DFT results

| formula | symmetry | method | formation energy [eV per atom] |
|---|---|---|---|
| HfSnPtSe6 | Cm | rVV10 | -0.6 |
| FeCuSrB$_{2}$ | No. 119 | SevenNet-l3i5 (machine-learned potential) | 0.0 |
| Ca$_{2}$KRbAs$_{2}$ | No. 99 | PET-OMat-S (machine-learned potential) | -0.8 |
| AgCsS | No. 194 | PET-OMAD-S (machine-learned potential) | -0.7 |